First-principles data

## trigonal Cd4Hg2STe5 in P3m1, No. 156
GGA-PBEsol results
frequency of the lowest Γ-point optical mode (negative values denote imaginary frequencies): 15.32 1/cm

## tetragonal TiCo4Ge3 in I4/mmm, No. 139
PET-OMat-S (machine-learned potential) results
frequency of the lowest Γ-point optical mode (negative values denote imaginary frequencies): 109.2 1/cm

## cubic ZrAuGa in F-43m, No. 216
SevenNet-l3i5 (machine-learned potential) results
frequency of the lowest Γ-point optical mode (negative values denote imaginary frequencies): 148.5 1/cm

## hexagonal BaMg3Se4 in P63/mmc, No. 194
GGA-PBEsol results
frequency of the lowest Γ-point optical mode (negative values denote imaginary frequencies): 31.84 1/cm
ε∞ (isotropic average): 6.845
directionally averaged long-wavelength refractive index: 2.616

## cubic AuPbSb in F-43m, No. 216
HSE results
frequency of the lowest Γ-point optical mode (negative values denote imaginary frequencies): 71.64 1/cm

## hexagonal Na2CO3 in P63/mcm, No. 193
GGA-PBEsol results
frequency of the lowest Γ-point optical mode (negative values denote imaginary frequencies): 137.6 1/cm
orientation-averaged phonon thermal conductivity at 300 K: 3.385 W/m·K
lattice thermal conductivity perpendicular to the c axis at 300 K: 2.883 W/m·K
c-axis lattice thermal conductivity at 300 K: 4.389 W/m·K
average κL at 300 K (isotopically pure): 3.412 W/m·K
experiment: Na2CO3 (C2/m): thermal conductivity = 2 W/(m K)

## O in P42/mnm, at 4.5 GPa
DFT-LDA results
frequency of the lowest Γ-point optical mode (negative values denote imaginary frequencies): 28.10 1/cm

## tetragonal PtNi2Co3 in P4/mmm, No. 123
r²SCAN results
frequency of the lowest Γ-point optical mode (negative values denote imaginary frequencies): 81.67 1/cm

## monoclinic CdZn2SeTe2 in P2, No. 3, +1.2% uniaxial strain along [010]
r²SCAN results
frequency of the lowest Γ-point optical mode (negative values denote imaginary frequencies): 28.02 1/cm

## tetragonal Sr4SnTe5 in I4/mmm, No. 139
MACE-MPA-0 (machine-learned potential) results
frequency of the lowest Γ-point optical mode (negative values denote imaginary frequencies): -67.54 1/cm

## trigonal Cd5HgSe4Te2 in P3m1, No. 156
r²SCAN results
frequency of the lowest Γ-point optical mode (negative values denote imaginary frequencies): 16.57 1/cm

## tetragonal Cd4HgSeTe4 in I-4, No. 82, +2.4% uniaxial strain along [110], other dimensions held
PET-MAD-S 1.6 (machine-learned potential) results
frequency of the lowest Γ-point optical mode (negative values denote imaginary frequencies): 31.17 1/cm

## tetragonal Y3Ru2In in P4/mmm, No. 123
r²SCAN results
frequency of the lowest Γ-point optical mode (negative values denote imaginary frequencies): 65.91 1/cm

## rhombohedral In4AlSb5 in R3m, No. 160
GGA-PBEsol results
frequency of the lowest Γ-point optical mode (negative values denote imaginary frequencies): 25.25 1/cm

## Ca3SiO in Imma, -1.2% uniaxial strain along [010]
GGA-PBEsol results
frequency of the lowest Γ-point optical mode (negative values denote imaginary frequencies): 13.87 1/cm

## tetragonal LuY3Ag2 in P4/mmm, No. 123
MACE-MPA-0 (machine-learned potential) results
frequency of the lowest Γ-point optical mode (negative values denote imaginary frequencies): 55.77 1/cm

## cubic Li3Ga in Fm-3m, No. 225, at 3 GPa
DFT-LDA results
frequency of the lowest Γ-point optical mode (negative values denote imaginary frequencies): 245.0 1/cm

## hexagonal SrPdSb in P-6m2, No. 187, +3% uniaxial strain along [1-100]
r²SCAN results
frequency of the lowest Γ-point optical mode (negative values denote imaginary frequencies): 89.82 1/cm

## wurtzite InAs in P63mc, +1.6% uniaxial strain along [0001]
GGA-PBEsol results
frequency of the lowest Γ-point optical mode (negative values denote imaginary frequencies): 39.99 1/cm

## GaGeP in P3m1
Hartree-Fock+SOC results
frequency of the lowest Γ-point optical mode (negative values denote imaginary frequencies): 82.59 1/cm

## Sc2Se3 in C2/m
r²SCAN results
frequency of the lowest Γ-point optical mode (negative values denote imaginary frequencies): 63.75 1/cm

## tetragonal YTi2Rh3 in P4/mmm, No. 123
GGA-PBEsol results
frequency of the lowest Γ-point optical mode (negative values denote imaginary frequencies): 72.39 1/cm
300 K lattice-scattering resistivity in the basal plane: 47.18 μΩ-cm
c-axis ρe-ph at 300 K: 108.8 μΩ-cm
λe-ph: 0.709
mean free path le of conduction electrons at 300 K: 3.154 nm

## tetragonal CaAgCuSi2 in I-4m2, No. 119, at 6 GPa
GGA-PBEsol results
frequency of the lowest Γ-point optical mode (negative values denote imaginary frequencies): 119.8 1/cm

## tetragonal BaCuAlSi2 in I-4m2, No. 119, -0.8% uniaxial strain along [001]
DFT-LDA results
frequency of the lowest Γ-point optical mode (negative values denote imaginary frequencies): 38.17 1/cm